Q: What does r2SCAN give for sulfur incorporated on the nitrogen sublattice (site 1 of 3) in orthorhombic SrMg2CrN4 (space group Pmn21) (1 out of 16)?
A: The substitution energy is -0.61 eV.

Q: What does r2SCAN give for Cd substituting for Al in U3Fe2NiAl3 (space group P-62m) (1 in 9) (remark: doubtful: it includes the strain energy of another functional's geometry)?
A: The substitution energy is 1.48 eV.

Task: estimate the r2SCAN result for tin incorporated on the germanium sublattice in orthorhombic Si7C5Ge2 (space group Imm2) (1 out of 4).
Answer: substitution energy 0.94 eV

Q: What does PET-OMat-S (machine-learned potential) give for gallium incorporated on the boron sublattice (9-fold site) in orthorhombic Fe3B4 (space group Immm) (1 out of 20)?
A: The substitution energy is 2.50 eV.

Q: What does SCAN+rVV10 give for selenium incorporated on the sulfur sublattice (site 3 of 4) in triclinic Cd5HgS4Te2 (space group P1) (1 out of 16) (remark: doubtful: it includes the strain energy of another functional's geometry)?
A: The substitution energy is 0.19 eV.

Task: estimate the PET-MAD-S 1.6 (machine-learned potential) result for phosphorus incorporated on the carbon sublattice in tetragonal Si4CGe3 (space group I-42m) (1 out of 8).
Answer: substitution energy -0.62 eV

Task: estimate the r2SCAN result for selenium incorporated on the tellurium sublattice (next to 3 Cd and 1 Hg) in monoclinic MgCd2Hg4Te7 (space group Cm) (1 out of 21).
Answer: substitution energy -0.25 eV

Q: What does LDA give for zirconium incorporated on the silver sublattice (site 1 of 2) in orthorhombic silver thiophosphate (space group Pmn21) (1 out of 12) (remark: doubtful: it includes the strain energy of another functional's geometry)?
A: The substitution energy is -1.20 eV.

Task: estimate the HSE06 result for Pd substituting for As in Cu3AsS4 (space group P-43m) (1 in 4).
Answer: substitution energy 1.55 eV

Task: estimate the PBEsol result for zirconium incorporated on the scandium sublattice in cubic LaScAl4 (space group F-43m) (1 out of 4).
Answer: substitution energy 0.05 eV

Q: What does PET-OMAD-S (machine-learned potential) give for zirconium incorporated on the tungsten sublattice in rhombohedral HfNb3WC5 (space group R3m) (1 out of 4)?
A: The substitution energy is -2.59 eV.

Task: estimate the r2SCAN+SOC result for tungsten incorporated on the scandium sublattice in orthorhombic ScNiZn4 (space group Pmma) (1 out of 4).
Answer: substitution energy 3.00 eV

Q: What does r2SCAN give for iodine incorporated on the bromine sublattice in tetragonal Cs2SnBr2Cl4 (space group I4/mmm) (1 out of 8)?
A: The substitution energy is 0.60 eV.

Q: What does vdW-DF2 give for silver incorporated on the zinc sublattice in monoclinic Ba3Zn2P4 (space group C2/m) (1 out of 8) (remark: doubtful: it includes the strain energy of another functional's geometry)?
A: The substitution energy is 0.54 eV.

Task: estimate the r2SCAN+SOC result for beryllium incorporated on the palladium sublattice (site 2 of 2) in TiAl3-type Pd3In (space group I4/mmm) (1 out of 24).
Answer: substitution energy 0.61 eV

Task: estimate the PBEsol result for Nb substituting for Ta (site 1 of 3) in TaSe2 (space group P-6m2) (1 in 12) (remark: doubtful: it includes the strain energy of another functional's geometry).
Answer: substitution energy -0.11 eV

Task: estimate the HSE06 result for nitrogen incorporated on the phosphorus sublattice in tetragonal Ba4P2S (space group I41/amd) (1 out of 8) (remark: doubtful: it includes the strain energy of another functional's geometry).
Answer: substitution energy 2.33 eV

Q: What does r2SCAN+rVV10 give for cadmium incorporated on the cobalt sublattice in CsCl-type cobalt monosilicide (1 out of 16)?
A: The substitution energy is 5.59 eV.

Task: estimate the HSE06 result for chlorine incorporated on the oxygen sublattice (6-fold site) in tetragonal K3NO3 (space group I4cm) (1 out of 12) (remark: doubtful: it includes the strain energy of another functional's geometry).
Answer: substitution energy -1.12 eV

Task: estimate the r2SCAN+rVV10 result for germanium incorporated on the tin sublattice (site 2 of 2) in trigonal Sn2PtS3Se3 (space group P3m1) (1 out of 8) (remark: doubtful: it includes the strain energy of another functional's geometry).
Answer: substitution energy 0.95 eV

Task: estimate the SG4 result for In substituting for Ga in ZnGa2SiAs4 (space group I-42m) (1 in 10) (remark: doubtful: it includes the strain energy of another functional's geometry).
Answer: substitution energy 0.41 eV

Task: estimate the r2SCAN-L result for lead incorporated on the vanadium sublattice in tetragonal MgV2O4 (space group I41/amd) (1 out of 8) (remark: doubtful: it includes the strain energy of another functional's geometry).
Answer: substitution energy 4.92 eV

Q: What does HSE06 give for Ga substituting for B in W2B (space group I4/mcm) (1 in 8)?
A: The substitution energy is 2.58 eV.

Task: estimate the SevenNet-l3i5 (machine-learned potential) result for rhodium incorporated on the cobalt sublattice (site 1 of 2) in orthorhombic Co2NiCuAl4 (space group Pmm2) (1 out of 8).
Answer: substitution energy -0.87 eV

Q: What does HSE06 give for boron incorporated on the carbon sublattice (next to 3 Ta and 3 V) in rhombohedral HfTaVC2 (space group R3m) (1 out of 14) (remark: doubtful: it includes the strain energy of another functional's geometry)?
A: The substitution energy is 0.52 eV.

Task: estimate the HSE06 result for zinc incorporated on the magnesium sublattice in hexagonal MgCu5 (space group P6/mmm) (1 out of 6).
Answer: substitution energy 0.77 eV

Task: estimate the r2SCAN result for tellurium incorporated on the selenium sublattice (site 1 of 6) in a sheet of WMo4S4Se6 (1 out of 12).
Answer: substitution energy 0.78 eV

Task: estimate the BLYP result for Au substituting for Ni (14-fold site) in Ni2Ge (space group P63/mmc) (1 in 24) (remark: doubtful: it includes the strain energy of another functional's geometry).
Answer: substitution energy 0.97 eV

Q: What does HSE06+D3(BJ) give for silicon incorporated on the tellurium sublattice in skippenite (Bi2Se2Te) (space group R-3m) (1 out of 7) (remark: doubtful: it includes the strain energy of another functional's geometry)?
A: The substitution energy is 3.22 eV.

Task: estimate the r2SCAN+SOC result for tantalum incorporated on the niobium sublattice in tetragonal NbRh (space group P4/mmm) (1 out of 16).
Answer: substitution energy -0.16 eV

Task: estimate the HSE06 result for selenium incorporated on the antimony sublattice (site 1 of 2) in monoclinic Zn2Sn2AsSb3 (space group C2) (1 out of 12) (remark: doubtful: it includes the strain energy of another functional's geometry).
Answer: substitution energy 0.02 eV

Task: estimate the r2SCAN+rVV10 result for tantalum incorporated on the niobium sublattice in monoclinic aluminum niobate (space group C2/m) (1 out of 6) (remark: doubtful: it includes the strain energy of another functional's geometry).
Answer: substitution energy -1.22 eV